First-principles data

HSE06 on r2SCAN geometries run on GaP in F-43m, Si on Ga's site at the Ga core of the 30° Shockley partial, Burgers vector 1/6⟨112⟩, line along ⟨110⟩, glide plane (111), core structure: glide set, with its core atoms paired along the line, one defect per 15.4 Å of line (remark: the same calculation in r2SCAN missed its lab check in Si; includes the potential of a charged line, which depends on the cell) finished: defect–dislocation binding energy for q = +1, positive for attraction = 0.71 eV